[r2SCAN-D4/SMD//B3LYP-D4] the aqueous cleavage of the Si-Si bond of Si(SiH3)(CH3)(OH)-SiH3 (a cluster model of silicon with carbon) by HF, 3 further explicit waters, etchant at 1 mol/L, associative path (remark: this method missed its lab check; the change with temperature is unreliable): decadic logarithm of the Eyring–Polanyi rate per bond in s⁻¹ at 80 °C with etchant at 1 mol dm⁻³ = -1.4
[ωB97M-V/C-PCM//B3LYP-D4] aqueous H2O2 oxidation of the Si–H bond in the SiGe model cluster Si(GeH3)2(SiH3)–H, with 3 extra water molecules treated explicitly, 1 mol L⁻¹ etchant, oxidation via a multistep mechanism (remark: this method missed its lab check; the change with temperature is unreliable): decadic logarithm of the Eyring–Polanyi rate per bond in s⁻¹ at 80 °C with etchant at 1 mol dm⁻³ = -10.1
[r2SCAN-D4/SMD//B3LYP-D4] aqueous cleavage of the Si-N bond of SiCl(OH)2-NHSiH3 (a cluster model of nitride with leftover Cl) by H3PO4, extra explicit waters: 3, etchant: 1 M, mechanism: associative (remark: this method missed its lab check; the change with temperature is unreliable; ωB97M-V's Si-N barriers are far below those from measured etch rates): decadic logarithm of the Eyring–Polanyi rate per bond in s⁻¹ at 80 °C with etchant at 1 mol dm⁻³ = 5.4, decadic logarithm of the Eyring–Polanyi rate per bond in s⁻¹ at 160 °C with etchant at 1 mol dm⁻³ = 4.7
[ωB97M-V/C-PCM//B3LYP-D4] reaction of the F⁻ anion with Si(OH)2F–OSiH3 (model compound for SiO2) that cleaves the Si–O linkage in water, extra explicit waters: 3, etchant: 1 M, mechanism: associative (remark: this method missed its lab check; the change with temperature is unreliable): decadic logarithm of the Eyring–Polanyi rate per bond in s⁻¹ at 80 °C with etchant at 1 mol dm⁻³ = 3.6
[ωB97M-V/C-PCM//B3LYP-D4] the aqueous cleavage of the Si-Si bond of Si(SiH3)(OH)F-SiH3 (a cluster model of silicon) by HF, 3 further explicit waters, etchant at 1 mol/L, associative path (remark: this method missed its lab check; the change with temperature is unreliable): decadic logarithm of the Eyring–Polanyi rate per bond in s⁻¹ at 80 °C with etchant at 1 mol dm⁻³ = -1.7
[r2SCAN-D4/SMD//B3LYP-D4] the aqueous oxidation of the Ge-Ge bond of GeH2F-GeH3 (a cluster model of germanium) by H2O2, 3 further explicit waters, etchant at 1 mol/L, multistep oxidation (remark: this method missed its lab check; the change with temperature is unreliable; ωB97M-V's barriers for Ge and SiGe are far above those from measured etch rates): decadic logarithm of the Eyring–Polanyi rate per bond in s⁻¹ at 80 °C with etchant at 1 mol dm⁻³ = -0.7
[LC-ωPBE-D3(BJ)/SMD//B3LYP-D4] Si(CH3)(OH)2–OSiH3 + H2SO4 (aqueous Si–O cleavage, low-k organosilicate cluster model), microsolvated by 3 additional H2O, c(preassociated etchant) = 1 mol/L, associative path (remark: this method missed its lab check; the change with temperature is unreliable): log10(k_Eyring/s⁻¹) per bond at 80 °C with 1 mol/L pre-associated etchant = -0.6, log10(k_Eyring/s⁻¹) per bond at 160 °C with 1 mol/L pre-associated etchant = 0.1
[ωB97M-V/C-PCM//B3LYP-D4] Si–N bond cleavage in Si(NH2)3-NHSi(CH3)3 (a cluster model of SiCN) by H3PO4 in aqueous solution, extra explicit waters: 3, etchant: 1 M, mechanism: associative (remark: this method missed its lab check; the change with temperature is unreliable; probably overstates the barrier, as another protonated group would leave first; ωB97M-V's Si-N barriers are far below those from measured etch rates): decadic logarithm of the Eyring–Polanyi rate per bond in s⁻¹ at 80 °C with etchant at 1 mol dm⁻³ = 6.5, decadic logarithm of the Eyring–Polanyi rate per bond in s⁻¹ at 160 °C with etchant at 1 mol dm⁻³ = 6.6
[PBE0-D3(BJ)/SMD//B3LYP-D4] aqueous-phase rupture of the Si–O linkage in Si(OSiH3)2(OH)-OSiH3, a cluster mimicking SiO2, by OH⁻ in the presence of N(CH3)4⁺, microsolvated by 3 additional H2O, c(preassociated etchant) = 1 mol/L, associative path (remark: this method missed its lab check; the change with temperature is unreliable): log10(k_Eyring/s⁻¹) per bond at 80 °C with 1 mol/L pre-associated etchant = 2.4
[ωB97M-V/C-PCM//B3LYP-D4] aqueous cleavage of the Si-O bond of Si(OSiH3)2(CH3)-OSiH3 (a cluster model of a low-k organosilicate) by NH2OH (by its O), extra explicit waters: 3, etchant: 1 M, mechanism: associative (remark: this method missed its lab check; the change with temperature is unreliable): decadic logarithm of the Eyring–Polanyi rate per bond in s⁻¹ at 80 °C with etchant at 1 mol dm⁻³ = -3.8
[PBE0-D3(BJ)/SMD//B3LYP-D4] In–As bond oxidation in InCl2(H2O)-AsH2 (InAs cluster model) by aqueous H2O2, with 3 extra water molecules treated explicitly, 1 mol L⁻¹ etchant, oxidation via a multistep mechanism (remark: this method missed its lab check; the change with temperature is unreliable; B3LYP-D4 and ωB97M-V disagree, so the saddle may be misplaced; the metal has fewer neighbors than in many solids, so may react far more easily than its film; the metal may hold too few waters; ωB97M-V's barriers on metals are below measured ones): decadic logarithm of the Eyring–Polanyi rate per bond in s⁻¹ at 80 °C with etchant at 1 mol dm⁻³ = -1.6
[PBE0-D3(BJ)/SMD//B3LYP-D4] the aqueous cleavage of the Si-H bond of Si(SiH3)(CH3)(OH)-H (a cluster model of silicon with carbon) by water, 3 further explicit waters, in pure water, associative path (remark: this method missed its lab check; the change with temperature is unreliable): log10(k_Eyring/s⁻¹) per bond at 80 °C in pure water = -4.6, log10(k_Eyring/s⁻¹) per bond at 160 °C in pure water = -3.0
[DLPNO-CCSD(T)/CBS//B3LYP-D4 plus ωB97M-V/SMD solvation] hydrolysis of the Al–N bond in the AlN cluster model Al(OH)2(H2O)-NHAl(OH)2(H2O) by H2O in aqueous solution, pure-water hydrolysis, 3 explicit water molecules added (remark: this method missed its lab check; the change with temperature is unreliable; the metal has fewer neighbors than in many solids, so may react far more easily than its film; the metal may hold too few waters; ωB97M-V's barriers on metals are below measured ones; forms with a further bridge, which can be much lower, were left out): log10(k_Eyring/s⁻¹) per bond at 80 °C in pure water = 3.0, log10(k_Eyring/s⁻¹) per bond at 160 °C in pure water = 3.1
[PBE0-D3(BJ)/SMD//B3LYP-D4] aqueous cleavage of the Si-C bond of Si(OH)3-CH2NH2 (a cluster model of a low-k film, as made or after a plasma) by OH⁻, extra explicit waters: 3, etchant: 1 M, mechanism: associative (remark: this method missed its lab check; the change with temperature is unreliable): decadic logarithm of the Eyring–Polanyi rate per bond in s⁻¹ at 80 °C with etchant at 1 mol dm⁻³ = -3.2
[PBE0-D3(BJ)/SMD//B3LYP-D4] the aqueous cleavage of the Sn-O bond of Sn(OH)3-OGa(OH)2(H2O) (a cluster model of an oxide of In, Ga, Zn or Sn, such as IGZO or ITO) by HF with H3O⁺, 3 further explicit waters, etchant at 1 mol/L, its parts already together, a path on which the metal first binds the new group (remark: this method missed its lab check; the change with temperature is unreliable; the metal has fewer neighbors than in many solids, so may react far more easily than its film; the metal may hold too few waters; ωB97M-V's barriers on metals are below measured ones; forms with a further bridge, which can be much lower, were left out): log10(k_Eyring/s⁻¹) per bond at 80 °C with 1 mol/L pre-associated etchant = 5.6
[PBE0-D3(BJ)/SMD//B3LYP-D4] the aqueous cleavage of the Si-N bond of SiCl(OH)2-NHSiH3 (a cluster model of nitride with leftover Cl) by water, 3 further explicit waters, in pure water, associative path (remark: this method missed its lab check; the change with temperature is unreliable; ωB97M-V's Si-N barriers are far below those from measured etch rates): log10(k_Eyring/s⁻¹) per bond at 80 °C in pure water = 3.4, log10(k_Eyring/s⁻¹) per bond at 160 °C in pure water = 3.4
[ωB97M-V/C-PCM//B3LYP-D4] Ti–O bond cleavage in Ti(OH)3-OTi(OH)3 (a cluster model of TiO2) by H2SO4 in aqueous solution, 3 extra explicit H2O, [preassociated etchant] = 1 M, via initial coordination of the entering group to the metal (remark: this method missed its lab check; the change with temperature is unreliable; a lower path may exist; the metal has fewer neighbors than in many solids, so may react far more easily than its film; the metal may hold too few waters; ωB97M-V's barriers on metals are below measured ones; forms with a further bridge, which can be much lower, were left out): log10(k_Eyring/s⁻¹) per bond at 80 °C with 1 mol/L pre-associated etchant = 5.2, log10(k_Eyring/s⁻¹) per bond at 160 °C with 1 mol/L pre-associated etchant = 6.3
[PBE0-D3(BJ)/SMD//B3LYP-D4] the aqueous cleavage of the Si-N bond of Si(NH2)-NH at a corner of the cage Si4(NH)6, whose other corners bear H (a cluster model of silicon nitride) by OH⁻, 3 further explicit waters, etchant at 1 mol/L, associative path (remark: this method missed its lab check; the change with temperature is unreliable; ωB97M-V's Si-N barriers are far below those from measured etch rates): decadic logarithm of the Eyring–Polanyi rate per bond in s⁻¹ at 80 °C with etchant at 1 mol dm⁻³ = 3.1
[r2SCAN-D4/SMD//B3LYP-D4] aqueous oxidation of the Si-H bond of Si(OSiH3)(SiH3)2-H (a cluster model of silicon's native oxide) by peracetic acid, with 3 extra water molecules treated explicitly, 1 mol L⁻¹ etchant, oxidation via a multistep mechanism (remark: this method missed its lab check; the change with temperature is unreliable): decadic logarithm of the Eyring–Polanyi rate per bond in s⁻¹ at 80 °C with etchant at 1 mol dm⁻³ = 1.4
[ωB97M-V/C-PCM//B3LYP-D4] the aqueous cleavage of the Si-C bond of Si(OH)3-CH2SiH3 (a cluster model of SiC or SiCO) by H3PO4, 3 further explicit waters, etchant at 1 mol/L, dissociative path (remark: this method missed its lab check; the change with temperature is unreliable): decadic logarithm of the Eyring–Polanyi rate per bond in s⁻¹ at 80 °C with etchant at 1 mol dm⁻³ = -10.7, decadic logarithm of the Eyring–Polanyi rate per bond in s⁻¹ at 160 °C with etchant at 1 mol dm⁻³ = -8.2
[PBE0-D3(BJ)/SMD//B3LYP-D4] the aqueous cleavage of the Si-C bond of Si(OH)3-CH(SiH3)2 (a cluster model of SiC or SiCO) by water, 3 further explicit waters, in pure water, associative path (remark: this method missed its lab check; the change with temperature is unreliable): log10(k_Eyring/s⁻¹) per bond at 80 °C in pure water = -10.0, log10(k_Eyring/s⁻¹) per bond at 160 °C in pure water = -7.4
[PBE0-D3(BJ)/SMD//B3LYP-D4] wet-chemical oxidation of the Ga-As bond in GaAs (Ga(OH)2(H2O)-AsH2 cluster) by aqueous H2O2 containing H3O⁺, +3 explicit H2O, [preassociated etchant] = 1 M, stepwise oxidation (remark: this method missed its lab check; the change with temperature is unreliable; B3LYP-D4 and ωB97M-V disagree, so the saddle may be misplaced; the metal has fewer neighbors than in many solids, so may react far more easily than its film; the metal may hold too few waters; ωB97M-V's barriers on metals are below measured ones): log10(k_Eyring/s⁻¹) per bond at 80 °C with 1 mol/L pre-associated etchant = -1.3
[LC-ωPBE-D3(BJ)/SMD//B3LYP-D4] cleavage of the Si–O bond in the Ti silicate model cluster Si(OH)3-OTi(OH)3 by aqueous H3PO4, extra explicit waters: 3, etchant: 1 M, mechanism: associative (remark: this method missed its lab check; the change with temperature is unreliable; a lower path may exist; the metal has fewer neighbors than in many solids, so may react far more easily than its film; the metal may hold too few waters; forms with a further bridge, which can be much lower, were left out): decadic logarithm of the Eyring–Polanyi rate per bond in s⁻¹ at 80 °C with etchant at 1 mol dm⁻³ = 0.2, decadic logarithm of the Eyring–Polanyi rate per bond in s⁻¹ at 160 °C with etchant at 1 mol dm⁻³ = 0.3
[DLPNO-CCSD(T)/CBS//B3LYP-D4 plus ωB97M-V/SMD solvation] the aqueous cleavage of the Si-O bond of Si(OH)F2-OSiH3 (a cluster model of SiO2) by HF2⁻, 2 further explicit waters, etchant at 1 mol/L, associative path (remark: this method missed its lab check; the change with temperature is unreliable): decadic logarithm of the Eyring–Polanyi rate per bond in s⁻¹ at 80 °C with etchant at 1 mol dm⁻³ = 5.2
[LC-ωPBE-D3(BJ)/SMD//B3LYP-D4] reaction Si(OH)3-SiH3 + NH3 (Si-Si cleavage, aqueous, Si cluster model), extra explicit waters: 3, etchant: 1 M, mechanism: associative (remark: this method missed its lab check; the change with temperature is unreliable): decadic logarithm of the Eyring–Polanyi rate per bond in s⁻¹ at 80 °C with etchant at 1 mol dm⁻³ = -5.4
[LC-ωPBE-D3(BJ)/SMD//B3LYP-D4] the aqueous cleavage of the Si-N bond of Si(NH2)(OH)2-N(SiH3)2 (a cluster model of silicon nitride) by HF with H3O⁺, 3 further explicit waters, etchant at 1 mol/L, its parts already together, associative path (remark: this method missed its lab check; the change with temperature is unreliable; probably overstates the barrier, as another protonated group would leave first; ωB97M-V's Si-N barriers are far below those from measured etch rates): log10(k_Eyring/s⁻¹) per bond at 80 °C with 1 mol/L pre-associated etchant = 9.5
[r2SCAN-D4/SMD//B3LYP-D4] H3PO4-induced Hf–O bond scission in Hf(OH)3-OSi(OH)3 (a cluster representing hafnium silicate) in water, 3 additional explicit water molecules, 1 M etchant, pathway in which the metal first binds the incoming group (remark: this method missed its lab check; the change with temperature is unreliable; the metal has fewer neighbors than in many solids, so may react far more easily than its film; the metal may hold too few waters; ωB97M-V's barriers on metals are below measured ones; forms with a further bridge, which can be much lower, were left out): decadic logarithm of the Eyring–Polanyi rate per bond in s⁻¹ at 80 °C with etchant at 1 mol dm⁻³ = 4.6, decadic logarithm of the Eyring–Polanyi rate per bond in s⁻¹ at 160 °C with etchant at 1 mol dm⁻³ = 6.1
[r2SCAN-D4/SMD//B3LYP-D4] the aqueous cleavage of the Si-C bond of SiF3-CH3 (a cluster model of a low-k organosilicate) by water, no further explicit waters, etchant at 1 mol/L, direct path with no adduct (remark: this method missed its lab check; the change with temperature is unreliable): log10(k_Eyring/s⁻¹) per bond at 80 °C in pure water = -14.4, log10(k_Eyring/s⁻¹) per bond at 160 °C in pure water = -10.3
[ωB97M-V/C-PCM//B3LYP-D4] Ge–O bond cleavage in GeCl3-OGeH3 (a cluster model of GeO2) by HF in aqueous solution, extra explicit waters: 3, etchant: 1 M, mechanism: associative (remark: this method missed its lab check; the change with temperature is unreliable): decadic logarithm of the Eyring–Polanyi rate per bond in s⁻¹ at 80 °C with etchant at 1 mol dm⁻³ = 4.1
[PBE0-D3(BJ)/SMD//B3LYP-D4] aqueous-phase rupture of the Ga–N linkage in Ga(OH)2(H2O)-NHGa(OH)2(H2O), a cluster mimicking GaN, by HF2⁻ in the presence of NH4⁺, 3 extra explicit H2O, [preassociated etchant] = 1 M, via initial coordination of the entering group to the metal (remark: this method missed its lab check; the change with temperature is unreliable; the metal has fewer neighbors than in many solids, so may react far more easily than its film; the metal may hold too few waters; ωB97M-V's barriers on metals are below measured ones; forms with a further bridge, which can be much lower, were left out): log10(k_Eyring/s⁻¹) per bond at 80 °C with 1 mol/L pre-associated etchant = 5.0
[PBE0-D3(BJ)/SMD//B3LYP-D4] H3PO4-assisted hydrolysis of the Si–N bond of Si(NH2)2-NH in the Si(NH2)2NH(SiH2NH)2 ring (a silicon nitride cluster model) in aqueous solution, extra explicit waters: 3, etchant: 1 M, mechanism: associative (remark: this method missed its lab check; the change with temperature is unreliable; another path, with a much lower barrier, may be taken instead; ωB97M-V's Si-N barriers are far below those from measured etch rates): decadic logarithm of the Eyring–Polanyi rate per bond in s⁻¹ at 80 °C with etchant at 1 mol dm⁻³ = 5.9, decadic logarithm of the Eyring–Polanyi rate per bond in s⁻¹ at 160 °C with etchant at 1 mol dm⁻³ = 6.9
[PBE0-D3(BJ)/SMD//B3LYP-D4] aqueous cleavage of the Ge-N bond of Ge(OH)3-NHGeH3 (a cluster model of germanium oxynitride) by H3PO4, extra explicit waters: 3, etchant: 1 M, mechanism: associative (remark: this method missed its lab check; the change with temperature is unreliable): decadic logarithm of the Eyring–Polanyi rate per bond in s⁻¹ at 80 °C with etchant at 1 mol dm⁻³ = 6.8, decadic logarithm of the Eyring–Polanyi rate per bond in s⁻¹ at 160 °C with etchant at 1 mol dm⁻³ = 7.7